Computed values

formula  symmetry  system  functional  remark  result
hydroxylated ($\bar{1}$11) surface of monoclinic HfO$_{2}$ with 2.3 terminal OH/nm² and 2.3 bridging OH/nm²  -  band of the Hf-O stretch of OH bonded to Hf (one mode per cell) at the reacting site before the step O-H* + O-MoO2Cl* → (O)2MoO2* + HCl (earlier: MoO2Cl2 binds at O-H and loses Cl as HCl), supercell cross-section 1.3 nm²  r2SCAN+rVV10  not checked against measurements; other bonds also changed, which the equation doesn't show  infrared intensity (per cell, field normal to the surface) 24 km/mol
the reaction CH3CH2OH* → CH3CH2O* + H* on Rh(111) precovered with 2.5 Me-amd per nm²  -  1.57 nm² cell, Me-amd: N,N'-dimethylacetamidinate  harmonic transition-state theory on RPBE//rev-vdW-DF2  -  log10 of the backward rate constant in s⁻¹ (300 °C, per site at unit coverages) 7.1
Ru(0001) surface with a monolayer of hydrogen adsorbed at fcc hollow sites  -  Al atom (in a molecule with no bond to the surface; bonded to O and 2 C) of intact adsorbed AlMe2(OiPr), 0.99 nm⁻² coverage  r2SCAN ΔSCF on r2SCAN+rVV10 geometries  its lab check passed, but had no case like this; its calibration, in a metal, may not carry over; at best metastable, as a reacted form is lower; a charge-transfer final state, so the main line may lie higher  core-level Al 2p3/2 binding energy (from the Fermi level, calibrated to one measured line) 72.89 eV
the aqueous reaction HF + H5FO9Si6 (SMILES F[Si]12O[SiH]3O[SiH]4O[SiH](O3)O[SiH](O[SiH](O4)O1)O2) → H6F2O9Si6 (SMILES O[SiH]1O[SiH]2O[SiH](O1)O[SiH]1O[SiH](O2)O[Si](F)(F)O1)  -  undissociated molecules at 1 mol/L in pure water, no explicit solvent  PBE0-D3(BJ)/SMD//B3LYP-D4  checked against only a few measurements; the continuum hydrates HF too weakly  Gibbs energy of reaction at 25 °C -12.5 kJ/mol
W-doped Σ17(530)[001] symmetric tilt grain boundary in bcc Mo  -  on Mo sites, solute coverage 1.15 atoms/nm²  r2SCAN + Landauer transport  this method missed its lab check on pure metals' clean boundaries; the solute hardly binds there; the solute's site lies off the boundary plane; may not be converged  specific resistance added to the clean boundary's 0.011 fΩ m²; specific resistance 0.872 fΩ m²; mean electron reflection probability 51.1 %; Landauer conductance per area 0.5859 ×10¹⁵ S/m²
wurtzite AlN  P63mc  C on N's site next to Y on Al's site, charge 0, spin 1/2, about C3v symmetry, nucleus: N with 4 Al at 1.88 to 1.90 Å, 2.88 Å from the atom with the most spin, mean of 3 alike  r2SCAN on HSE06 geometries  -  quadrupole coupling eQVzz/h of ¹⁴N 0.15 MHz; net spin on the atom (in its Voronoi cell) 0.048 electrons
H in place of one Ti atom 0.8 Å below the Si/Ti-terminated TiSi(210) surface  -  axes b < c < a, H sits at the side of the vacancy, whose formation is included  rev-vdW-DF2  -  height of H above the clean surface's top atoms 0.56 Å; displacement of H from the lattice site 2.21 Å; distance from H to the nearest Si 1.61 Å; distance from H to the nearest Ti 1.97 Å; Bader charge of H -0.61 e; largest displacement of a host atom 0.17 Å
diamond cubic Si  Fd-3m  Al on Si's site next to Te on Si's site, charge 0, spin 1/2, about C3v symmetry, nucleus: Si with 4 Si at 2.36 Å, 4.26 Å from the atom with the most spin, mean of 3 alike  DD-PBE0 on HSE06 geometries  the cell is far too small for this state  net spin on the atom (in its Voronoi cell) 0.003 electrons
fluorine interstitial (F_i) in low-density amorphous InGaZnO$_{4}$, density 5.24 g/cc  -  avg. over sites  r2SCAN meta-GGA  a learned potential made the glass; not checked against measurements; a lower hop is often missed; one hop doesn't show how mobile it is  lowest single-hop barrier (charge -1, F moves to another place) 0.92 eV
the reaction NiCp(NO)* → Ni(NO)* + (Cp)* on Ni/Si-terminated NiSi(111) precovered with 2.6 H per nm²  -  1.16 nm² cell  harmonic transition-state theory on RPBE//rev-vdW-DF2  DFT didn't follow the whole path; may be too fast, as any rise to the separated fragments isn't counted  log10 of the forward rate constant in s⁻¹ (200 °C) 3.2; log10 of the forward rate constant in s⁻¹ (300 °C) 4.9; log10 of the forward rate constant in s⁻¹ (400 °C) 6.1; log10 of the reaction probability per collision from the gas (300 °C, if the layer doesn't block it) -8.9
Pt_6 on a bare (110)-oriented rutile TiO$_{2}$ substrate  -  prior to any reaction with the substrate  r2SCAN+rVV10  this method missed its lab check; depends on the slab's thickness  energy of the heaped or upright form less the flat-lying form -0.04 eV
amorphous In-Ga-Zn-O (In:Ga:Zn = 1:3:2)  -  Ga atom (bonded to 5 O; 2.89 Å from the defect) at interstitial H (charge +1; as a hydroxyl; nearest metals Zn at 2.2 Å, Zn at 2.4 Å, In at 2.6 Å, Zn at 2.6 Å and Ga at 2.9 Å)  LAK on r2SCAN geometries  such values missed their lab check; a learned potential made the glass  quadrupole coupling C_Q of ⁷¹Ga 32.4 MHz
ferroelectric Pca2_1 Hf$_{0.5}$Zr$_{0.5}$O$_{2}$(001) film sandwiched between Zr-terminated ZrB$_{2}$(0001) electrodes under short-circuit conditions  -  8 cation planes thick, ordered alloy, AlB2-type ZrB2 strained to fit the film, abrupt single-domain model, polarization counted from cubic fluorite, polarized from bottom to top, with one O moved from the film's outermost layer into the electrode at the top interface, one per 79 Å², neutral cell, planes counted from the interface that the polarization points away from  r2SCAN+rVV10  not checked against measurements; the moved atom left the layer that it was put in; the film became distorted at an interface  mean cation Bader charge in cation plane 1 2.21 e; mean cation Bader charge in cation plane 2 2.67 e; mean cation Bader charge in cation plane 3 2.67 e; mean cation Bader charge in cation plane 4 2.67 e; mean cation Bader charge in cation plane 5 2.67 e; mean cation Bader charge in cation plane 6 2.64 e
silicon vacancy near the interface of pseudomorphic silicon on Si$_{0.75}$Ge$_{0.25}$(001)  -  2.0 Å on the Si side of interface 1, site bonded to 4 Si atoms  r2SCAN meta-GGA  one site in one model; shallow levels aren't counted; a nearby site is lower; a lower state of another sort isn't counted  stable charge with the Fermi level at the VBM of Si0.75Ge0.25 0.00 e; stable charge with the Fermi level at the CBM of Si0.75Ge0.25 -2 e
SiH$_{3}$SiH$_{2}$ adsorbate on the Si termination of TaSi$_{2}$(10$\bar{1}$2) with an existing CH$_{3}$O adlayer (7.9 CH$_{3}$O nm⁻²)  -  cell cross-section 1.53 nm^2  rev-vdW-DF2  the surface itself rearranges; an adsorbed state may be short-lived; the layer has a lower arrangement that the search missed; the search may have missed a lower arrangement of the layer; may include a further rebuilding of the surface  shortest bond from adsorbate Si to surface Si 2.37 Å; shortest bond from adsorbate Si to surface Ta 2.66 Å; shortest bond from adsorbate H to surface Ta 1.83 Å; shortest bond from adsorbate H to surface Si 1.88 Å; longest Si-H bond length within the adsorbate 1.89 Å; Si-Si bond length within the adsorbate 2.36 Å
α-quartz GeO2  P3121  Au migration by the interstitial mechanism, path: the lowest for long-range travel along one line, charge +1  r2SCAN meta-GGA  a rival form or path lies close; not checked against measurements  lowest principal value of the saddle's elastic dipole less the ground state's orientation average (positive if it expands the crystal) -3.9 eV; middle principal value of the saddle's elastic dipole less the ground state's orientation average (positive if it expands the crystal) 1.4 eV; highest principal value of the saddle's elastic dipole less the ground state's orientation average (positive if it expands the crystal) 5.1 eV